VS2, isolated sheet, on the lattice of WS2 by WC -> electronic density of states near the Fermi level (within about 0.2 eV) 0.499 states/eV per atom, spin polarisation of the electronic states near the Fermi level -14.91 %, largest on-site spin moment 0.718 Bohr magnetons
MgLiH2 (P4/mmm) by LAK -> electronic density of states near the Fermi level (within about 0.2 eV) 0.197 states/eV per atom, average vF 6.736 10⁵ m/s